First-principles data

At the transition-state theory on rev-vdW-DF2//r2SCAN+rVV10 level, the reaction O-H* + HfCpCl3 → O-Hf(C5H5)Cl2* + HCl (HfCpCl3 = trichloro(cyclopentadienyl)hafnium) at a full inhibitor layer of acetic acid (bound by AcOH + OH* → C2H3O2* + H2O; 6.7 per nm²), less one molecule per cell, on amorphous HfO$_{2}$ with 6.7 OH per 100 Å² of surface (A = 1.19 nm², P = 10 Pa) (remark: not checked against measurements; a surface atom is drawn up, over an unknown barrier; from a constrained structure, not a true saddle; one patch of a glass that a learned potential made; with estimated vibrations) shows a log10 of the rate constant of the reaction from the adsorbed state in s⁻¹ (250 °C) of -11.1.